DFT results

| formula | space group | case | theory | remark | result |
|---|---|---|---|---|---|
| half-Heusler ZrPdGe | - | Pt_Pd, 1/16 substitution | r2SCAN | - | cell parameter a 6.136 Å; avg. dopant–NN distance (8 neighbors) 2.666 Å; ΔV_atom/V_atom 0.119 % |
| β-molybdenum diboride | R-3m | Zn_Mo, 1/8 substitution | LDA | - | DOS near EF (about ±0.4 eV) 0.243 states/eV per atom |
| SrAu3Ga | P4/nmm | - | LDA | - | DOS near EF (about ±0.4 eV) 0.338 states/eV per atom |
| U2Fe2Sn | P4/mbm | (1 0 0) slab, film 7.2 angstroms in thickness | PBEsol | doubtful: differences from other cells or methods may come from unequal k-meshes, smearings or other settings | maximum local spin moment 1.201 μB |